First-principles data

[DD-PBE0 on HSE06 geometries] monoclinic HfO2 (P21/c), Se on O's site, charge +3, spin 1/2, on the O site with 3 Hf at a mean 2.08 Å, about C1 symmetry (remark: this charge is never the stable one): N↑ − N↓ summed over all Hf atoms = 0.05 electrons, N↑ − N↓ summed over all O atoms = 0.48 electrons, N↑ − N↓ summed over all Se atoms = 0.47 electrons